Within DFT-PBE, B substituting for Se in NiSe2 [Pa-3] (1 in 16) (remark: doubtful: it includes the strain energy of another functional's geometry) is found to have a substitution energy E_sub of 2.10 eV.